{"formula": "EuBO3", "sg": "P-1, #2", "xc": "r²SCAN", "shear modulus μ [GPa]": 48.8, "Young modulus [GPa]": 126, "Poisson's ratio": 0.29, "mass per unit volume [g/cm3]": 5.91, "bulk modulus of elasticity [GPa]": 76.0, "universal anisotropy index A^U": 2.8}
{"formula": "CaNi3CuB", "sg": "P6/mmm, #191", "xc": "r²SCAN", "shear modulus μ [GPa]": 68.3, "Young modulus [GPa]": 176, "Poisson's ratio": 0.29, "mass per unit volume [g/cm3]": 6.44, "bulk modulus of elasticity [GPa]": 137, "universal anisotropy index A^U": 0.09}
{"formula": "Ag2TiTe3", "sg": "C2/m, #12", "xc": "r²SCAN+rVV10", "shear modulus μ [GPa]": 18.3, "Young modulus [GPa]": 48.0, "Poisson's ratio": 0.31, "mass per unit volume [g/cm3]": 6.84, "bulk modulus of elasticity [GPa]": 41.1, "universal anisotropy index A^U": 1.0}
{"formula": "Nd2Ni2In", "sg": "P4/mbm, #127", "xc": "r²SCAN", "shear modulus μ [GPa]": 32.7, "Young modulus [GPa]": 85.9, "Poisson's ratio": 0.31, "mass per unit volume [g/cm3]": 8.04, "bulk modulus of elasticity [GPa]": 76.8, "universal anisotropy index A^U": 0.57}
{"formula": "Fe(H2PO4)3", "sg": "R-3c", "xc": "r²SCAN+U", "shear modulus μ [GPa]": 17.4, "Young modulus [GPa]": 45.6, "Poisson's ratio": 0.31, "mass per unit volume [g/cm3]": 2.14, "bulk modulus of elasticity [GPa]": 40.0, "universal anisotropy index A^U": 2.5}
{"formula": "RbK2GdV2O8", "sg": "P-3m1", "xc": "r²SCAN", "shear modulus μ [GPa]": 27.9, "Young modulus [GPa]": 70.4, "Poisson's ratio": 0.26, "mass per unit volume [g/cm3]": 3.86, "bulk modulus of elasticity [GPa]": 47.9, "universal anisotropy index A^U": 0.86}
{"formula": "Mo2NiB2", "sg": "Immm, #71", "experimental value": "density 8.4 g/cm³", "xc": "r²SCAN", "shear modulus μ [GPa]": 195, "Young modulus [GPa]": 486, "Poisson's ratio": 0.24, "mass per unit volume [g/cm3]": 8.85, "bulk modulus of elasticity [GPa]": 315, "universal anisotropy index A^U": 0.15}
{"formula": "ScTi3N4", "sg": "Cmmm, #65", "xc": "r²SCAN", "shear modulus μ [GPa]": 194, "Young modulus [GPa]": 471, "Poisson's ratio": 0.21, "mass per unit volume [g/cm3]": 5.14, "bulk modulus of elasticity [GPa]": 274, "universal anisotropy index A^U": 0.04}
{"formula": "Co2Pd", "sg": "P-3m1, #164", "xc": "r²SCAN", "shear modulus μ [GPa]": 86.9, "Young modulus [GPa]": 228, "Poisson's ratio": 0.31, "mass per unit volume [g/cm3]": 10.1, "bulk modulus of elasticity [GPa]": 205, "universal anisotropy index A^U": 0.97}
{"formula": "RhPd2Al3", "sg": "P4/mmm, #123", "xc": "r²SCAN", "shear modulus μ [GPa]": 74.1, "Young modulus [GPa]": 196, "Poisson's ratio": 0.32, "mass per unit volume [g/cm3]": 7.91, "bulk modulus of elasticity [GPa]": 184, "universal anisotropy index A^U": 0.80}
{"formula": "Sr4AgIn12", "sg": "Im-3m", "xc": "r²SCAN", "shear modulus μ [GPa]": 20.9, "Young modulus [GPa]": 53.5, "Poisson's ratio": 0.28, "mass per unit volume [g/cm3]": 6.50, "bulk modulus of elasticity [GPa]": 40.4, "universal anisotropy index A^U": 0.01}
{"formula": "ZnInPS", "sg": "R3m, #160", "xc": "r²SCAN", "shear modulus μ [GPa]": 32.5, "Young modulus [GPa]": 84.2, "Poisson's ratio": 0.30, "mass per unit volume [g/cm3]": 4.40, "bulk modulus of elasticity [GPa]": 69.1, "universal anisotropy index A^U": 0.73}
{"formula": "PbHg2S2I2", "sg": "P4/mbm, #127", "experimental value": "PbHg2S2I2 (tetragonal): density 7.349 g/cm³ (X-ray density)", "xc": "r²SCAN+rVV10", "shear modulus μ [GPa]": 12.7, "Young modulus [GPa]": 33.9, "Poisson's ratio": 0.33, "mass per unit volume [g/cm3]": 7.25, "bulk modulus of elasticity [GPa]": 33.3, "universal anisotropy index A^U": 0.57}
{"formula": "BiScS2", "sg": "R-3m, #166", "xc": "r²SCAN", "shear modulus μ [GPa]": 21.8, "Young modulus [GPa]": 58.9, "Poisson's ratio": 0.35, "mass per unit volume [g/cm3]": 5.34, "bulk modulus of elasticity [GPa]": 62.7, "universal anisotropy index A^U": 5.4}
{"formula": "MgScInBr6", "sg": "P312", "xc": "r²SCAN+rVV10", "shear modulus μ [GPa]": 7.9, "Young modulus [GPa]": 21.0, "Poisson's ratio": 0.32, "mass per unit volume [g/cm3]": 3.86, "bulk modulus of elasticity [GPa]": 17.3, "universal anisotropy index A^U": 2.6}
{"formula": "TiAuZnAl", "sg": "Pmmm, #47", "xc": "r²SCAN", "shear modulus μ [GPa]": 64.5, "Young modulus [GPa]": 166, "Poisson's ratio": 0.29, "mass per unit volume [g/cm3]": 8.96, "bulk modulus of elasticity [GPa]": 128, "universal anisotropy index A^U": 0.46}